Computed values

DFT (r2SCAN) predicts that Ag at the Σ3 (112)[1-10] symmetric tilt grain boundary (coherent twin) in bcc W (substituting for W, 8.13 solute atoms per nm²) (remark: the solute changed the boundary's structure) has a nearest-neighbor Ag-W distance (shortest) of 2.73 Å, a closest Ag-Ag approach of 2.74 Å, a Q$_{Bader}$ of solute Ag of -0.39 e and an expansion normal to the boundary relative to the clean boundary of 0.09 Å.